First-principles data

With r²SCAN + spin-orbit coupling, we obtain for AlGaSe3 (No. 9) a valence-band spin splitting Δ_v of 9 meV, a linear-in-k valence-band spin-splitting parameter of 0.21 eV Å and a SOC-induced conduction-band spin splitting of 4 meV.
Calculations on Br8SnTl6 (No. 148) with r²SCAN + spin-orbit coupling yield a valence-band spin splitting Δ_v of 0.00 meV, a linear-in-k valence-band spin-splitting parameter of 0.00 eV Å, a SOC-induced conduction-band spin splitting of 0.00 meV and a linear spin-splitting coefficient of the conduction band of 0.00 eV Å.
Calculations on F2I2O6S2 (No. 19) with r²SCAN + spin-orbit coupling yield a valence-band spin splitting Δ_v of 9 meV, a linear-in-k valence-band spin-splitting parameter of 0.06 eV Å, a SOC-induced conduction-band spin splitting of 77 meV and a linear spin-splitting coefficient of the conduction band of 0.30 eV Å.
With r²SCAN + spin-orbit coupling, we obtain for KPS4Sn (No. 14) a valence-band spin splitting Δ_v of 0.00 meV, a linear-in-k valence-band spin-splitting parameter of 0.00 eV Å, a SOC-induced conduction-band spin splitting of 0.00 meV and a linear spin-splitting coefficient of the conduction band of 0.00 eV Å.
Calculations on rubidium tetracyanoborate (No. 88) with r²SCAN + spin-orbit coupling yield a valence-band spin splitting Δ_v of 0.00 meV, a linear-in-k valence-band spin-splitting parameter of 0.00 eV Å, a SOC-induced conduction-band spin splitting of 0.00 meV and a linear spin-splitting coefficient of the conduction band of 0.00 eV Å.
Calculations on Li3AsO4·8H2O (No. 1) with r²SCAN + spin-orbit coupling yield a valence-band spin splitting Δ_v of 0.00 meV and a SOC-induced conduction-band spin splitting of 0.00 meV.
Calculations on S2TeY2 (No. 164) with r²SCAN + spin-orbit coupling yield a valence-band spin splitting Δ_v of 0.00 meV, a linear-in-k valence-band spin-splitting parameter of 0.00 eV Å, a SOC-induced conduction-band spin splitting of 0.00 meV and a linear spin-splitting coefficient of the conduction band of 0.00 eV Å.
With r²SCAN + spin-orbit coupling, we obtain for langasite-type Al3Ca3NbO14Si2 a valence-band spin splitting Δ_v of 10 meV and a SOC-induced conduction-band spin splitting of 0.00 meV.